- monoclinic Pt3Ag (space group C2/m, no. 12): HSE06 N(E) within ~0.4 eV of EF 0.724 states/eV per atom
- CuNi2Co (space group P4/mmm): LDA N(E) within ~0.4 eV of EF 1.454 states/eV per atom, spin polarization near EF -66.39 %, highest spin moment of any atom 1.623 μB
- SrCdIn (space group Imm2): r2SCAN N(E) within ~0.4 eV of EF 0.389 states/eV per atom, maximum zone-centre vibrational frequency of the computational cell 148.0 cm⁻¹
- monoclinic Ca2Ag3In (space group Cm, no. 8): HSE06 N(E) within ~0.4 eV of EF 0.434 states/eV per atom
- orthorhombic ordered YAs0.25Sb0.75 (space group Cmmm, no. 65): mBEEF N(E) within ~0.4 eV of EF 0.121 states/eV per atom
- orthorhombic ordered Ta0.75Nb0.25VAl (space group Pmm2, no. 25): optB86b-vdW N(E) within ~0.4 eV of EF 0.859 states/eV per atom
- monoclinic Pd2Pt2Ge (space group Pm, no. 6): r2SCAN+SOC N(E) within ~0.4 eV of EF 0.552 states/eV per atom, mixing energy relative to Pd4Ge and Pt4Ge in the Cmmm structure -14.12 meV atom⁻¹
- CrW3Si8 (space group C222): HSE06 N(E) within ~0.4 eV of EF 0.183 states/eV per atom, maximum zone-centre vibrational frequency of the computational cell 469.6 cm⁻¹
- tetragonal RuPt3Cu2Al6 (space group I4mm, no. 107): LAK N(E) within ~0.4 eV of EF 0.293 states/eV per atom
- orthorhombic LaNi2PN (space group Cmcm, no. 63): SOGGA11 N(E) within ~0.4 eV of EF 0.710 states/eV per atom
- Mo3WIr2Cu2 (space group C222): PBEsol N(E) within ~0.4 eV of EF 0.954 states/eV per atom, modulus of rigidity (Hill average) 80.59 GPa, aggregate Young's modulus Y (VRH) 220.9 GPa, maximum zone-centre vibrational frequency of the computational cell 230.9 cm⁻¹, mixing energy relative to W2IrCu and Mo2IrCu in the I4/mmm structure -2.725 meV atom⁻¹, VRH Poisson's ratio 0.370
- monoclinic La3Fe6Si2Ge (space group C2/m, no. 12): LDA N(E) within ~0.4 eV of EF 0.858 states/eV per atom, spin polarization near EF -12.26 %, highest spin moment of any atom 1.781 μB